DFT results

| crystal | space group | system | method | remark | result |
|---|---|---|---|---|---|
| FeTeO3F | P2_1/c | neutral point defect V_{O} (site 3 of 3), periodic cell with 48 atoms | PBEsol | not the ground state | net spin moment of the cell 38 μB; largest spin moment on one atom 3.850 μB |
| ScSb5Se6Te3 | Cm | nanosheet, 1L nanosheet | r2SCAN+D3(BJ) | - | cleavage energy 0.35 J/m2 |
| SrBi2S4 | Cmcm | point defect As_{S} (next to 4 Bi), dopant: As, 12.5% | r²SCAN | - | net spin moment of the cell 1 μB; largest spin moment on one atom 0.597 μB |
| Sc4BiS2 | P21/m | - | r²SCAN | - | density of states within about 0.4 eV of the Fermi level 0.544 states/eV per atom |
| Ti3CuAl2 | P2/m | (001) surface, 13.7 Å film | r²SCAN | - | work function 4.25 eV |
| LaScPt2Ge2 | P-3m1 | (10-10) face, film thickness 3.8 Å | PBEsol | - | mean distance to the nearest neighbour 2.632 Å; distance between the film's outermost nuclei 2.878 Å; shortest distance between two atoms 2.445 Å |
| Cs2NaInH6 | Fm-3m | point defect Ba_{Cs}, 1 in every 8 substituted | PBEsol | - | theoretical widest gap near the Fermi level 1.105 eV; theoretical gap between filled and empty levels 0.000 eV |
| Ca4Pd2N | I4/mmm | - | r²SCAN | - | lattice constant a 4.713 Å; lattice constant c 14.69 Å |
| Sc3Ir2Zn | P4/mmm | (101) surface, 12.1 Å film | v2-sregTM | - | density of states within about 0.2 eV of the Fermi level 0.626 states/eV per atom |
| Mg3LaAl8 | P3m1 | Ge substituting for Al (site 1 of 4), 4.17% Ge | SG4 | - | density of states within about 0.4 eV of the Fermi level 0.428 states/eV per atom |
| Cd2HgTe3 | Imm2 | (010) face, film thickness 13.8 Å | r2SCAN+D3(BJ)-ATM | - | theoretical band gap 1.16 eV |
| Ta2Ru | P4/mmm | (101) face, film thickness 12.1 Å | PBEsol | - | work function 4.33 eV |